DFT results

Formula, Symmetry, System, Theory, Theoretical band gap [eV]
Pd2AuAl3, "P4/mmm, No. 123", fixed Pd2NiAl3 cell, SOGGA, 0.00